Calculated properties

Crystal, Space group, Case, Theory, Remark, Result
non-crystalline In–Ga–Zn oxide with [In]:[Ga]:[Zn] = 2:3:1, -, "O atom (neighbours Ga at 1.92 Å (which has 3 O), Zn at 1.93 Å (4 O), In at 2.17 Å (6 O), In at 2.50 Å (4 O); 2.44 Å from the defect) at an O vacancy holding one H (charge -1; as H on metal; the missing O was bonded to 2 In and 2 Ga; nearest metals In at 1.6 Å, In at 2.1 Å, Ga at 2.2 Å, Ga at 2.3 Å and Zn at 3.4 Å)", HSE06 ΔSCF on r2SCAN geometries, "not checked against measurements; a learned potential made the glass; metals trap two of the electrons, and in HSE06 such forms are almost never as stable as charge +1; without the cell's charged background, about 0.2 eV higher per unit of positive charge", core-level O 1s binding-energy shift (relative to its element's mean in the defect-free film) -0.13 eV
non-crystalline In–Ga–Zn oxide with [In]:[Ga]:[Zn] = 1:3:6, -, "O atom (neighbours Ga at 1.95 Å (which has 5 O), In at 2.10 Å (5 O), Zn at 2.13 Å (4 O), Zn at 2.13 Å (4 O); 3.1 Å from the defect) at an O vacancy holding one H (charge +1; as H on metal; the missing O was bonded to 3 In and 1 Zn; nearest metals In at 2.2 Å, In at 2.5 Å, Zn at 2.5 Å, In at 2.5 Å and In at 3.0 Å)", r2SCAN ΔSCF, "not checked against measurements; a learned potential made the glass; without the cell's charged background, about 0.2 eV higher per unit of positive charge", core-level O 1s binding-energy shift (relative to its element's mean in the defect-free film) 0.26 eV
hexagonal La₂O₃(0001) hydroxylated to 10.0 OH groups/nm², -, "surface O atom (bonded to 3 La, and to Al of the adsorbate; 0.4 Å below the adsorbate-free surface's top heavy atom) beside the adsorbed product of the step O-H* + O-AlMe2* → (O)2AlMe* + CH4 (earlier: AlMe3 monomer binds at O-H and loses Me as CH4), coverage 0.83 per nm²", PBEsol ΔSCF on r2SCAN+rVV10 geometries, "its lab check passed, but had no case like this; one of several forms of this termination; the surface is metastable, as it has a lower form; the substrate's O line converged slowly; the product may have lower forms; a little less sure, as it converged slowly", core-level O 1s binding-energy shift (relative to the substrate's own line) 0.49 eV
amorphous In-Ga oxide (In:Ga = 3:1), -, "O atom (of a hydroxyl; neighbours In at 2.19 Å (which has 6 O), In at 2.24 Å (6 O), In at 2.48 Å (6 O); H at 0.979 Å; 0.98 Å from the defect) at interstitial H (charge +1; as a hydroxyl; nearest metals In at 2.5 Å, In at 2.7 Å, In at 2.9 Å, In at 3.0 Å and In at 3.1 Å)", LAK ΔSCF on r2SCAN geometries, "a learned potential made the glass; without the cell's charged background, about 0.2 eV higher per unit of positive charge", core-level O 1s binding-energy shift (relative to its element's mean in the defect-free film) 1.90 eV
amorphous In-Ga oxide (In:Ga = 2:1), -, "O atom (neighbours In at 2.04 Å (which has 5 O), In at 2.09 Å (6 O), In at 2.13 Å (5 O); 2.42 Å from the defect) at interstitial H (charge -1; as H on metal; nearest metals In at 1.8 Å, In at 2.0 Å, In at 3.0 Å, In at 3.4 Å and Ga at 3.5 Å)", HSE06 ΔSCF on r2SCAN geometries, "not checked against measurements; a learned potential made the glass; usually not the lowest form at this charge; includes a lasting rearrangement of the glass; without the cell's charged background, about 0.2 eV higher per unit of positive charge", core-level O 1s binding-energy shift (relative to its element's mean in the defect-free film) -0.47 eV
2H-MoS₂, -, "complex formed by oxygen on the sulfur site and titanium on the molybdenum site (OS–TiMo), 2H polytype, at the measured lattice, charge -2, atom: O with 1 Ti at 2.02 Å and 2 Mo at 2.06 Å, part of the defect", PBEsol ΔSCF on r2SCAN geometries, such values missed their lab check, core-level O 1s binding-energy shift (relative to O on S's site at charge 0) -1.25 eV
amorphous GaZnO_x (Ga/Zn = 5/1), -, "O atom (neighbours Ga at 1.87 Å (which has 4 O), Ga at 1.90 Å (5 O), Ga at 1.92 Å (4 O); 2.57 Å from the defect) at interstitial H (charge -1; as H on metal; nearest metals Ga at 1.7 Å, Zn at 1.7 Å, Ga at 3.0 Å, Ga at 3.1 Å and Ga at 3.2 Å)", LAK ΔSCF on r2SCAN geometries, "not checked against measurements; a learned potential made the glass; usually not the lowest form at this charge; includes a lasting rearrangement of the glass; without the cell's charged background, about 0.2 eV higher per unit of positive charge", core-level O 1s binding-energy shift (relative to its element's mean in the defect-free film) -0.06 eV
amorphous Al₂O₃ on cubic bixbyite In₂O₃(001), -, O atom (bonded to 3 Al at 1.82 to 1.93 Å; 2.8 Å from the defect's centre; 4.6 Å into the amorphous Al2O3 from the interface) at an O vacancy (charge 0; 1.9 Å into the amorphous Al2O3 from the interface) in a stack, HSE06 ΔSCF, atoms' shifts narrowly missed their lab check; one small model of the interface; includes this model's interface dipole, core-level O 1s binding-energy shift (relative to the mean line inside the bixbyite In2O3 without the defect) 1.21 eV
Al₀.₂₅Ga₀.₇₅N with SiO₂ films on its polar faces, -, O atom (bonded to 1 Si at 1.64 Å and 2 Ga at 1.95 to 2.10 Å; 2.1 Å from the defect's centre; 0.6 Å into the amorphous SiO2 from the interface at the metal face (0001) of Al0.25Ga0.75N) at a Ga dangling bond (backed by three N) (charge +1; 0.7 Å into the Al0.25Ga0.75N from the interface at the metal face (0001) of Al0.25Ga0.75N) in a stack, r2SCAN ΔSCF on HSE06 geometries, atoms' shifts narrowly missed their lab check; one small model of the interface, core-level O 1s binding-energy shift (relative to the same atom without the defect) 1.42 eV
amorphous InZnO_x (In/Zn = 2/1), -, O atom (of those within 4 Å) whose 1s level changes most at interstitial H (charge -1), r2SCAN ΔSCF, "not checked against measurements; a learned potential made the glass; without the cell's charged background, about 0.2 eV higher per unit of positive charge; some sites may ionize in a larger cell; some sites aren't minima in HSE06; some sites include a lasting rearrangement of the glass; most sites probably have a lower form", "core-level O 1s binding-energy shift (relative to its element's mean in the defect-free film, mean over 33 sites) -0.32 eV; core-level O 1s binding-energy shift (relative to its element's mean in the defect-free film, lowest of 33 sites) -1.07 eV; core-level O 1s binding-energy shift (relative to its element's mean in the defect-free film, highest of 33 sites) 0.42 eV; core-level O 1s binding-energy shift (relative to its element's mean in the defect-free film, mean over the 4 sites where it's bonded to 2 In and 1 Zn) -0.51 eV; core-level O 1s binding-energy shift (relative to its element's mean in the defect-free film, mean over the 4 sites where it's bonded to 2 In and 2 Zn) -0.19 eV; core-level O 1s binding-energy shift (relative to its element's mean in the defect-free film, mean over the 6 sites where it's bonded to 3 In) -0.63 eV"
Al2O3 on Ge(001), -, O atom (bonded to 1 Al at 1.88 Å and 2 Ge at 1.91 to 1.92 Å; 4.2 Å from the defect's centre; 0.6 Å into the amorphous Al2O3 from the interface) at a Ge dangling bond (backed by three Ge) with N in place of the Ge (charge -1; spin moment 1 μB; 1.2 Å into the Ge from the interface) in a stack, HSE06 ΔSCF, atoms' shifts narrowly missed their lab check; one small model of the interface; the mean of any spin-split line, core-level O 1s binding-energy shift (relative to the mean line inside the amorphous Al2O3 without the defect) 0.37 eV
amorphous In-Ga oxide (In:Ga = 1:2), -, "O atom (neighbours Ga at 1.85 Å (which has 4 O), Ga at 1.87 Å (4 O), Ga at 2.01 Å (5 O); 1.96 Å from the defect) at an O vacancy with one H 3.4 Å away (charge +1; as H on metal; the missing O was bonded to 1 In and 3 Ga; the metals nearest to the vacant site are Ga at 1.8 Å, Ga at 2.0 Å, Ga at 2.2 Å, In at 2.7 Å and Ga at 3.3 Å)", LAK ΔSCF on r2SCAN geometries, "not checked against measurements; a learned potential made the glass; without the cell's charged background, about 0.2 eV higher per unit of positive charge", core-level O 1s binding-energy shift (relative to its element's mean in the defect-free film) 0.72 eV
amorphous GaZnO_x (Ga/Zn = 1/5), -, O atom (of those within 4 Å) whose 1s level changes most at an O vacancy (charge +2), r2SCAN ΔSCF, "not checked against measurements; a learned potential made the glass; without the cell's charged background, about 0.2 eV higher per unit of positive charge; some sites include a lasting rearrangement of the glass", "core-level O 1s binding-energy shift (relative to its element's mean in the defect-free film, mean over 29 sites) 0.40 eV; core-level O 1s binding-energy shift (relative to its element's mean in the defect-free film, lowest of 29 sites) -0.85 eV; core-level O 1s binding-energy shift (relative to its element's mean in the defect-free film, highest of 29 sites) 1.28 eV; core-level O 1s binding-energy shift (relative to its element's mean in the defect-free film, mean over the 5 sites where it's bonded to 1 Ga and 2 Zn) 0.50 eV; core-level O 1s binding-energy shift (relative to its element's mean in the defect-free film, mean over the 12 sites where it's bonded to 1 Ga and 3 Zn) 0.49 eV; core-level O 1s binding-energy shift (relative to its element's mean in the defect-free film, mean over the 3 sites where it's bonded to 3 Zn) -0.56 eV"
non-crystalline In–Ga–Zn oxide with [In]:[Ga]:[Zn] = 5:1:6, -, "O atom (neighbours Zn at 1.93 Å (which has 4 O), Zn at 1.94 Å (4 O), Ga at 2.02 Å (5 O), In at 2.25 Å (6 O)), defect-free, quenched sample 6", LAK ΔSCF on r2SCAN geometries, not checked against measurements; a learned potential made the glass, core-level O 1s binding-energy shift (relative to its element's mean in the defect-free film) -0.17 eV
GeO2 on Ge(001) (model 2), -, O atom (bonded to 2 Ge at 1.73 to 1.88 Å with an angle of 138°; 0.0 Å from the defect's centre; 4.4 Å into the amorphous GeO2 from the interface) at an O dangling bond (backed by one Ge) (charge -1; 4.4 Å into the amorphous GeO2 from the interface) in a stack, HSE06 ΔSCF, atoms' shifts narrowly missed their lab check; one small model of the interface, core-level O 1s binding-energy shift (relative to the mean line inside the amorphous GeO2 without the defect) -1.54 eV
SiO₂ on the (110) surface of Si₀.₇₅Ge₀.₂₅ constrained in plane to the silicon lattice, -, "O atom (bonded to 2 Si at 1.60 Å with an angle of 122°; 4.0 Å from the defect's centre; 2.6 Å into the amorphous SiO2 from the interface) at a Si dangling bond (backed by three Si, a centre of the Pb family) with N in place of the Si (charge 0; 1.2 Å into the Si0.75Ge0.25 from the interface) in a stack", PBEsol ΔSCF on HSE06 geometries, atoms' shifts narrowly missed their lab check; one small model of the interface, core-level O 1s binding-energy shift (relative to the same atom without the defect) -0.10 eV; initial-state part of the O 1s shift (relative to the same atom without the defect) -0.28 eV; final-state (screening) part of the O 1s shift (relative to the same atom without the defect) 0.18 eV
non-crystalline In–Ga–Zn oxide with [In]:[Ga]:[Zn] = 2:1:3, -, "O atom (neighbours Zn at 1.92 Å (which has 4 O), Zn at 2.02 Å (4 O), In at 2.16 Å (5 O), Zn at 2.16 Å (4 O); 2.25 Å from the defect) at an O vacancy (charge 0; the missing O was bonded to 3 In and 1 Zn; nearest metals In at 1.9 Å, Zn at 2.3 Å, In at 2.4 Å, In at 2.5 Å and Zn at 2.8 Å)", HSE06 ΔSCF on r2SCAN geometries, not checked against measurements; a learned potential made the glass; it may ionize in a larger cell, core-level O 1s binding-energy shift (relative to its element's mean in the defect-free film) -0.47 eV
amorphous InGaO_x (In/Ga = 1/1), -, "O atom (neighbours Ga at 1.83 Å (which has 3 O), Ga at 1.86 Å (4 O), In at 2.31 Å (6 O); 2.58 Å from the defect) at an O vacancy holding one H (charge -1; as H on metal; the missing O was bonded to 1 In and 2 Ga; nearest metals Ga at 1.7 Å, In at 2.0 Å, Ga at 3.0 Å, Ga at 3.5 Å and Ga at 3.5 Å)", r2SCAN ΔSCF, "not checked against measurements; a learned potential made the glass; it may ionize in a larger cell; metals trap two of the electrons, and in HSE06 such forms are almost never as stable as charge +1; includes a lasting rearrangement of the glass; without the cell's charged background, about 0.2 eV higher per unit of positive charge", core-level O 1s binding-energy shift (relative to its element's mean in the defect-free film) 0.58 eV
amorphous GaZnO_x (Ga/Zn = 2/1), -, "O atom (neighbours Ga at 1.82 Å (which has 4 O), Ga at 1.92 Å (5 O), Ga at 1.94 Å (4 O); 2.7 Å from the defect) at an O vacancy (charge 0; the missing O was bonded to 2 Ga and 1 Zn; nearest metals Zn at 1.5 Å, Ga at 1.6 Å, Ga at 1.8 Å, Ga at 3.1 Å and Ga at 3.3 Å)", r2SCAN ΔSCF, not checked against measurements; a learned potential made the glass, core-level O 1s binding-energy shift (relative to its element's mean in the defect-free film) -0.07 eV
clean monoclinic HfO₂(-111) surface, -, "O atom (bonded to C, and to Hf of the surface; O-C 1.29 Å, O-surface Hf 2.13 Å) of intact adsorbed CoCp(CO)2, coverage 0.76 per nm²", HSE06 ΔSCF on r2SCAN+rVV10 geometries, not checked against measurements, core-level O 1s binding-energy shift (relative to O bonded to C in gaseous CoCp(CO)2) -2.84 eV
low-density amorphous InGaZnO₄ (4.75 g/cm³), -, "O atom (neighbours Ga at 1.86 Å (which has 4 O), In at 2.11 Å (5 O), In at 2.11 Å (5 O); 2.7 Å from the defect) at an O vacancy holding two H (charge 0; as two H on metals; the missing O was bonded to 2 In, 1 Ga and 1 Zn; nearest metals In at 2.0 Å, Ga at 2.3 Å, Zn at 2.6 Å, In at 2.6 Å and Zn at 3.5 Å)", r2SCAN ΔSCF, not checked against measurements; a learned potential made the glass; includes a lasting rearrangement of the glass, core-level O 1s binding-energy shift (relative to its element's mean in the defect-free film) 0.14 eV
α-Al₂O₃, R-3c, "complex formed by hafnium on the aluminum site and zinc on the aluminum site (HfAl–ZnAl), charge 0, atom: O with 2 Al at 1.84 Å, 1 Hf at 2.05 Å and 1 Zn at 2.31 Å, 2.0 Å from the defect", r2SCAN ΔSCF, such values missed their lab check, core-level O 1s binding-energy shift (relative to the perfect crystal) -0.40 eV; initial-state part of the O 1s shift (relative to the perfect crystal) -0.08 eV; final-state (screening) part of the O 1s shift (relative to the perfect crystal) -0.32 eV
a-HfO₂/1L-MoS₂ heterostructure, -, O atom (bonded to 3 Hf at 1.98 to 2.20 Å; 2.4 Å from the defect's centre; 2.6 Å into the amorphous HfO2 from the interface) at an O dangling bond (backed by three Hf) (charge -1; 1.5 Å into the amorphous HfO2 from the interface) in a stack, PBEsol ΔSCF on HSE06+D3(BJ) geometries, atoms' shifts narrowly missed their lab check; one small model of the interface, core-level O 1s binding-energy shift (relative to the mean line inside the amorphous HfO2 without the defect) -0.60 eV; initial-state part of the O 1s shift (relative to the mean line inside the amorphous HfO2 without the defect) -0.62 eV; final-state (screening) part of the O 1s shift (relative to the mean line inside the amorphous HfO2 without the defect) 0.02 eV
β-Si₃N₄(0001) surface with 6.0 F and 6.0 NH per nm², -, "O atom (bonded to C and Hf; accepting an H bond from N; one of 4 alike) of intact adsorbed Hf(OMe)4, coverage 0.67 per nm²", r2SCAN ΔSCF on r2SCAN+rVV10 geometries, "not checked against measurements; at best metastable, as a reacted form is lower", core-level O 1s binding-energy shift (relative to O bonded to C and Hf in gaseous Hf(OMe)4) -0.57 eV; initial-state part of the O 1s shift (relative to O bonded to C and Hf in gaseous Hf(OMe)4) 0.35 eV; final-state (screening) part of the O 1s shift (relative to O bonded to C and Hf in gaseous Hf(OMe)4) -0.92 eV
nitrided SiO2 on 4H-SiC(11-20), -, O atom (bonded to 1 H at 0.97 Å and 2 Si at 1.74 to 1.75 Å; bonded to the added H; 3.3 Å into the amorphous SiO2 from the interface) at interstitial H (charge +1; 3.1 Å into the amorphous SiO2 from the interface) in a stack, HSE06 ΔSCF, atoms' shifts narrowly missed their lab check; one small model of the interface, core-level O 1s binding-energy shift (relative to the same atom without the defect) 4.28 eV
Al₂O₃ on the Ga-terminated GaAs(001) surface, -, O atom (bonded to 2 Ga at 1.85 to 1.90 Å and 1 Al at 1.89 Å; 1.9 Å from the defect's centre; 0.1 Å into the amorphous Al2O3 from the interface) at a Ga dangling bond (backed by two As and one O) (charge +1; 1.1 Å into the GaAs from the interface) in a stack, PBEsol ΔSCF on HSE06 geometries, atoms' shifts narrowly missed their lab check; one small model of the interface, core-level O 1s binding-energy shift (relative to the mean line inside the amorphous Al2O3 without the defect) -0.47 eV; initial-state part of the O 1s shift (relative to the mean line inside the amorphous Al2O3 without the defect) 0.85 eV; final-state (screening) part of the O 1s shift (relative to the mean line inside the amorphous Al2O3 without the defect) -1.32 eV
HfZrO₄, Pc, "complex formed by aluminum on the hafnium site and titanium on the hafnium site (AlHf–TiHf), polar orthorhombic phase, Hf and Zr in alternate (001) planes, charge -1, atom: O with 1 Al at 2.01 Å, 2 Zr at 2.14 to 2.30 Å and 1 Ti at 2.26 Å, 2.0 Å from the defect", HSE06 ΔSCF on r2SCAN geometries, such values missed their lab check, core-level O 1s binding-energy shift (relative to the same site in the perfect crystal) -0.61 eV; core-level O 1s binding-energy shift (relative to the mean over O's sites in the perfect crystal) -0.38 eV
"hydroxylated bixbyite In2O3(111), with 3.4 bridging OH per nm²", -, "O atom (in C2H3O2; bonded to C, and to In of the surface; accepting an H bond from O) of reacted acetic acid (split into C2H3O2 (on In) and H (on O)), coverage 0.56 per nm²", r2SCAN ΔSCF on r2SCAN+rVV10 geometries, not checked against measurements; other products may be lower, core-level O 1s binding-energy shift (relative to O bonded to C in gaseous AcOH) -1.80 eV; initial-state part of the O 1s shift (relative to O bonded to C in gaseous AcOH) 0.23 eV; final-state (screening) part of the O 1s shift (relative to O bonded to C in gaseous AcOH) -2.03 eV
amorphous GaZnO_x (Ga/Zn = 1/1), -, "O atom (of a hydroxyl; neighbours Ga at 1.83 Å (which has 4 O), Ga at 2.04 Å (5 O); H at 0.968 Å; 0.97 Å from the defect) at an O vacancy holding two H (charge +2; as one H on metal and a hydroxyl; the missing O was bonded to 2 Ga and 1 Zn; nearest metals Ga at 1.7 Å, Ga at 1.9 Å, Zn at 2.3 Å, Zn at 2.7 Å and Ga at 3.4 Å)", LAK ΔSCF on r2SCAN geometries, "a learned potential made the glass; without the cell's charged background, about 0.2 eV higher per unit of positive charge", core-level O 1s binding-energy shift (relative to its element's mean in the defect-free film) 2.10 eV
Al2O3 on As-terminated In0.5Ga0.5As(001), -, "O atom (bonded to 3 Al at 1.80 to 1.84 Å; 3.0 Å from the defect's centre; 1.8 Å into the amorphous Al2O3 from the interface) at an As dangling bond (backed by one Al, one Ga and one In) with O in place of the As (charge 0; 0.7 Å into the In0.5Ga0.5As from the interface) in a stack", PBEsol ΔSCF on HSE06 geometries, atoms' shifts narrowly missed their lab check; one small model of the interface; the alloy is an ordered stand-in, core-level O 1s binding-energy shift (relative to the same atom without the defect) -0.28 eV; initial-state part of the O 1s shift (relative to the same atom without the defect) -0.29 eV; final-state (screening) part of the O 1s shift (relative to the same atom without the defect) 0.01 eV
bare InP(110) surface, -, "O atom (bonded to H and C) of intact adsorbed HCOOH, coverage 0.68 per nm²", r2SCAN ΔSCF on r2SCAN+rVV10 geometries, "not checked against measurements; less sure, as electrons probably drifted into a level that the hole pulls down", core-level O 1s binding-energy shift (relative to O bonded to H and C in gaseous HCOOH) -1.92 eV; final-state (screening) part of the O 1s shift (relative to O bonded to H and C in gaseous HCOOH) -2.55 eV
non-crystalline In–Ga–Zn oxide with [In]:[Ga]:[Zn] = 3:1:1, -, "O atom (neighbours In at 2.01 Å (which has 5 O), In at 2.05 Å (5 O), In at 2.09 Å (5 O); 2.54 Å from the defect) at an O vacancy with one H 2.9 Å away (charge -1; as H on metal; the missing O was bonded to 2 In, 1 Ga and 1 Zn; the metals nearest to the vacant site are In at 1.4 Å, Ga at 1.7 Å, In at 2.5 Å, Zn at 2.5 Å and In at 3.6 Å)", HSE06 ΔSCF on r2SCAN geometries, "not checked against measurements; a learned potential made the glass; metals trap two of the electrons, and in HSE06 such forms are almost never as stable as charge +1; without the cell's charged background, about 0.2 eV higher per unit of positive charge", core-level O 1s binding-energy shift (relative to its element's mean in the defect-free film) -0.63 eV